compound	space group	method	calculated band gap [eV]
ZrWSSe3	P3m1	GFN1-xTB (tight binding)	0.00